| Formula | Symmetry | Case | Method | Remark | Result |
|---|---|---|---|---|---|
| Pr2AsSe | R-3m, No. 166 | without spin polarization | r²SCAN | - | V/N 27.9 Å³ per atom |
| Ba2In | Pnma, No. 62 | - | r²SCAN | - | shear modulus μ 7 GPa; Young's modulus of elasticity 18 GPa |
| Ge2Te2S | Fdd2 | - | r2SCAN+rVV10 | - | shear modulus μ 10 GPa; Young's modulus of elasticity 25 GPa |
| Ti3AlC | Pm-3m | partner: Ag(001), face: (1 0 0) | r²SCAN | - | r2SCAN work of adhesion to Ag(001) 2.47 J/m^2; wetting ratio W_ad/2γ with Ag(001) (r²SCAN) 1.24 |
| Mn5Ga | C2/m, No. 12 | (30-1) slab | r²SCAN | - | E_vac − E_F 3.66 eV |
| ordered Mg0.8Cd0.2S | P3m1, No. 156 | - | r2SCAN+rVV10 | - | shear modulus μ 19 GPa; Young's modulus of elasticity 52 GPa |
| RbZr4S8 | R-3m, No. 166 | (0001) slab | r²SCAN | - | E_ad of H using r²SCAN 1.07 eV; r²SCAN adsorption energy of OH 0.194 eV; r2SCAN adsorption energy of H relative to that of OH 0.87 eV |
| KNa2Sb | Fm-3m | (111) surface | r2SCAN+rVV10 | - | surface formation energy 0.40 J/m^2 |
| ordered W0.5Mo0.5C | P-6m2, No. 187 | - | r²SCAN | - | ρ 12.15 g/cm^3; energy above the convex hull of competing phases 2 meV atom⁻¹; cohesive energy of the solid 7.37 eV per atom; density of states at the Fermi level 0.17 per eV per atom |
| Hf6Os7Al16 | Fm-3m | (111) surface | r²SCAN | on the Hf side of (111), next to Hf | r2SCAN activation energy for dissociation of adsorbed CH4 0.65 eV; energy barrier for dissociating gaseous CH4 on the surface (r²SCAN) 0.424 eV; TS energy for CH4 bond scission calculated with the r2SCAN meta-GGA 0.42 eV |
| Ru4AlGe3 | R3, No. 146 | (3-1-21) slab | r²SCAN | - | surface formation energy 2.09 J/m^2 |
| NbO(AsO4) | P4/n, No. 85 | - | r²SCAN | - | free energy of adsorption ΔG_ads of OH 2.56 eV; OER overpotential 1.33 V; reaction Gibbs energy ΔG of the OH-to-O step 2.31 eV; absolute difference between 1.6 eV and the free energy change of the OH-to-O step 0.71 eV |
| ordered Cd0.5Zn0.5Te | I-42d, No. 122 | (100) slab | r²SCAN | - | surface formation energy 0.39 J/m^2 |
| stibnite-type BiSbSe3 | - | temperature: 300, carriers: electrons, doping: 19 | strained cells' stresses (r2SCAN+rVV10) | - | longitudinal elastic constant c_l (input to AMSET) 51 GPa |
| Pt7InSi2 | I4/mmm, No. 139 | - | r²SCAN | - | heat of formation -0.66 eV per atom |
| Rh2CdGe | P4/mmm, No. 123 | (102) slab | r²SCAN | - | E_vac − E_F 4.79 eV |
| LiLa2Ge3 | Fmmm | face: (3 1 5) | a learned potential, on slabs that it relaxed and DFT didn't | - | ⟨γ⟩_Wulff (MLIP-relaxed slabs, not DFT-relaxed) 1.09 J/m^2; surface area share of the dominant form in the equilibrium morphology (slabs relaxed by ML potential, not DFT) 33 %; equilibrium crystal shape (ECS) flatness (slabs relaxed by ML potential, not DFT) 1.002; equilibrium morphology elongation (slabs optimised with an ML potential, not with DFT) 1.08; Wulff particle sphericity Ψ (surface slabs relaxed by a machine-learning force field, not DFT) 0.96; relative area of the {315} form in the equilibrium morphology (slabs optimised with a machine-learning force field, not by DFT) 0.00 % |
| MnPt5 | Cmmm, No. 65 | - | r²SCAN | - | heat of formation -0.36 eV per atom |
| Y3Pd2Ag3 | Cmcm, No. 63 | (113) slab | r2SCAN+rVV10 | - | E_vac − E_F 3.78 eV |
| PN9S | P21/c | - | r2SCAN+rVV10 | - | ρ 1.81 g/cm^3; energy above the convex hull of competing phases 615 meV atom⁻¹; cohesive energy of the solid 4.05 eV per atom |
| ordered InAs0.25P0.75 | Amm2, No. 38 | (100) slab | r²SCAN | - | surface formation energy 0.68 J/m^2 |
| Ca2Ga2Se2S3 | P-3m1, No. 164 | shells: S 3p Se 4p | PBEsol-1/2 on S 3p and Se 4p | - | difference between the direct and fundamental band gaps (PBEsol-1/2 on S 3p and Se 4p) 0.00 eV |
| ordered Ge0.5Si0.5O2 | P3121, No. 152 | - | r²SCAN | - | self-trapping energy for holes 0.803 eV; hole polaron level above the VBM 2.15 eV |
| K2Zn(NH2)4 | P21/c | - | r²SCAN | - | hole polaron level above the VBM 1.77 eV; self-trapping energy for holes 0.76 eV |
| NaAu4Cd2 | I4/mmm, No. 139 | - | r²SCAN | - | ρ 12.31 g/cm^3; energy above the convex hull of competing phases 12 meV atom⁻¹; cohesive energy of the solid 2.69 eV per atom; density of states at the Fermi level 0.20 per eV per atom |
| Ag2HgSnSe2S2 | Pc | carriers: holes | HSE06 with spin-orbit coupling where it matters, averaged at 300 K, over all directions | - | direction-averaged hole mass from HSE06 1.05 m₀ |
| Ca2Pt4Zn3 | Cmce, No. 64 | (021) slab | r²SCAN | - | E_vac − E_F 3.46 eV |
| Na2GeSe3 | P21/c, No. 14 | (100) slab | the study of adsorption in HSE06+D4 (starting from r2SCAN+rVV10's structures) | - | H adsorption energy (HSE06+D4) 1.14 eV |
| Mn24Fe5 | Fmm2 | (001) surface | RPBE | relaxed again into space group I-43m, with a volume 17% smaller than its try's | RPBE-calculated oxygen adsorption energy ΔE_O* -1.42 eV; RPBE-calculated carbon adsorption energy ΔE_C* 0.98 eV; DFT-RPBE ΔΔE_ads(C − O) 2.39 eV |
| α-SrCN2 | Pnma, No. 62 | - | r²SCAN | - | ρ 3.18 g/cm^3; energy above the convex hull of competing phases -417 meV atom⁻¹; cohesive energy of the solid 5.72 eV per atom |
| IrCu3 | R-3m | - | r²SCAN | - | net magnetization 0.00 μB/atom |
| Ag2MgGeTe4 | I-42m, No. 121 | - | HSE06 with spin-orbit coupling where it matters, averaged at 300 K, over all directions | - | direction-averaged hole mass from HSE06 0.47 m₀ |